Relaxed structures from a DFT study of the reaction NbF5* → NbF4* + F* on Si-terminated NbSi2(10-12) precovered with 7.8 Cl per nm²

They can include metastable forms and reference structures, such as a clean host or a free molecule. Learned potentials proposed many of the starting structures, and made any amorphous part.

A slab (Cl12Nb27Si60), relaxed in rev-vdW-DF2 with the first 45 atoms held:
99
Lattice="14.3393 0 0 -4.658 10.7008 0 0 0 27.5" pbc="T T F"
Si 10.837 1.617 6
Si 6.56 2.243 6.037
Si -0.275 5.184 6
Si 9.787 5.81 6.037
Si 2.952 8.751 6
Si -1.325 9.377 6.037
Si 13.782 0.504 6.487
Si 2.67 4.071 6.487
Si 5.897 7.638 6.487
Nb 8.364 0.541 6.881
Si 4.105 1.081 6.863
Nb 11.592 4.108 6.881
Si 7.332 4.648 6.863
Nb 0.479 7.674 6.881
Si 10.559 8.215 6.863
Nb 0.284 2.986 7.313
Nb 3.511 6.553 7.313
Nb 6.738 10.12 7.313
Nb 1.702 0.082 7.744
Nb 4.929 3.648 7.744
Nb 8.156 7.215 7.744
Si 9.119 3.031 7.763
Si -1.993 6.598 7.763
Si 1.234 10.165 7.763
Si 12.238 1.901 8.138
Si 1.126 5.468 8.138
Si 4.353 9.035 8.138
Si 6.803 2.023 8.588
Si 2.526 2.649 8.626
Si 10.03 5.59 8.588
Si 5.753 6.216 8.626
Si -1.082 9.157 8.588
Si 8.981 9.783 8.626
Si 9.748 0.911 9.076
Si -1.364 4.478 9.076
Si 1.863 8.045 9.076
Nb 4.331 0.947 9.47
Si 0.071 1.487 9.451
Nb 7.558 4.514 9.47
Si 3.298 5.054 9.451
Nb 10.785 8.081 9.47
Si 6.525 8.621 9.451
Nb 10.589 3.393 9.901
Nb -0.523 6.96 9.901
Nb 2.704 10.526 9.901
Nb 12.001 0.504 10.274
Si 5.075 3.425 10.311
Nb 0.902 4.062 10.34
Si 8.321 7.001 10.32
Nb 4.119 7.626 10.283
Si -2.803 10.598 10.335
Si 8.206 2.296 10.696
Si 11.407 5.851 10.698
Si 0.342 9.421 10.705
Si 1.74 6.654 11.143
Si 4.958 10.208 11.133
Si 12.848 3.109 11.243
Si 5.953 5.984 11.187
Si 9.173 9.557 11.216
Si 2.701 2.422 11.284
Si 8.941 4.904 11.743
Si -2.182 8.504 11.739
Si 5.727 1.322 11.758
Nb 3.578 4.982 11.95
Si -0.76 5.433 12.027
Nb 6.7 8.491 11.979
Nb 0.227 1.357 12.065
Si 2.57 8.995 12.137
Si 10.439 1.816 12.191
Nb 3.372 0.176 12.428
Nb 6.571 3.794 12.377
Nb 9.778 7.357 12.439
Si 12.211 0.037 12.828
Nb 7.998 0.8 12.832
Nb 0.13 7.904 12.829
Nb 11.196 4.426 12.936
Si 4.382 7.453 12.871
Si 1.298 4.543 12.974
Si 7.414 6.327 13.124
Si 4.253 2.766 13.24
Si -3.675 9.932 13.26
Si -2.234 6.78 13.446
Si 8.819 3.125 13.47
Si 1.008 10.241 13.508
Si 5.108 9.782 13.738
Si 12.485 2.196 13.758
Si 2.28 6.664 13.865
Cl 1.053 2.677 14.17
Cl 6.491 5.16 14.71
Cl 9.639 8.622 14.749
Cl -1.498 4.215 14.918
Cl -2.129 10.612 14.875
Cl -1.096 7.496 15.142
Cl 6.789 0.379 15.155
Cl 9.681 4.155 15.15
Cl 4.188 2.771 15.348
Cl 12.233 1.3 15.672
Cl 5.379 9.245 15.758
Cl 2.62 6.316 15.907
